First-principles data

Formula; Symmetry; Case; Method; Remark; Result
clean Cu(111) surface; -; "band of the bend of CH bonded to two C and Ru (mixed with the skeletal bend at CH bonded to two C and Cu; bend of CH bonded to two C and Cu; the 6th highest in wavenumber of 6 such; 6 modes per cell) at the reacting site after the step RuCp2 → Ru(C5H5)* + C5H5*, cell area 0.9 nm²"; DFT (PBEsol); "not checked against measurements; the product may have lower forms"; integrated IR absorption intensity per cell, polarised along the surface normal 14 km/mol
α-cristobalite SiO2(101) with 4.9 single silanols per nm²; -; "O atom (in C4H12NO3Si; bonded to O and Si) of the adsorbed product of the step O-SiH2(NHtBu)* + O3 → O-SiH(NHtBu)(OOOH)* (earlier: SiH2(NHtBu)2 binds at O-H and loses NHtBu as tBuNH2), coverage 0.61 per nm²"; PBEsol ΔSCF on r2SCAN+rVV10 geometries; "not checked against measurements; the product may have lower forms; less sure, as electrons probably drifted into a level that the hole pulls down"; O 1s core-level shift with respect to O bound to another O in gaseous O₃ -3.01 eV
molybdenum monocarbide (MoC); P-6m2, #187; iron diffusion via vacancies, substituting for C, as a complex with a vacant C site; optB86b-vdW on r2SCAN geometries; not checked against measurements; vacancy–solute binding energy, positive for attraction 0.35 eV
galena (lead monosulfide); Fm-3m, #225; aluminum-for-lead substitution; r2SCAN+rVV10 with HSE06 band edges; this method missed its lab check; "q_max (stable charge states) 1 e; lowest stable defect charge state 0.00 e"
H-passivated InN(000-1); -; reaction CH3(g) + H* → CH4(g) (abstraction by a radical) at a surface N atom, H coverage of 3/4 monolayer, surface supercell of 1.30 nm²; r2SCAN+rVV10; -; "zero-point vibrational energy (ZPVE) correction to the barrier height, measured from the adsorbed state -0.08 eV; zero-point correction to E_TS, with the separated reactants as the zero of energy -0.03 eV; ΔZPE_ads before reaction 0.05 eV; zero-point correction to ΔE_rxn, from the separated reactants to the separated products 0.09 eV"
bare Ge(001) slab with the (2×1) reconstruction; -; band of the Ge-H stretch of GeH bonded to three Ge (one mode per cell) at the reacting site after the step AsH3(g) → AsH2* + H* (at the two atoms of one dimer (bare Ge and bare Ge)), cell area 2.6 nm²; DFT (PBEsol); the product may have lower forms; harmonic vibrational frequency 1989 cm-1
unsupported 6-cation-layer (011) slab cleaved from ferroelectric o-HfO₂ (Pca21); -; polar axis: c, supercell: 1×2, negative-to-positive face transfer: 1 O²⁻ per 74 Å²; r2SCAN on r2SCAN+rVV10 geometries; "not checked against measurements; the bare film is only metastable"; E(film with charges on its faces) − E(bare film), per charge pair -2.166 eV
fluorinated α-Al2O3(0001), with 15.3 F per nm²; -; ligand transfer F* + SnCl4 → Cl* + SnFCl3, which hands Cl to a top Al atom (originally bonded to 3 O and 3 F), 1.37 nm² cell; HSE06-D3(BJ)//r2SCAN+rVV10; "r2SCAN+rVV10 missed its lab check on barriers; a lower path may exist; a surface atom is also pulled from its site; the product has a lower form"; overall energy barrier, desorption included (largest energy rise from any state to any later state) 3.64 eV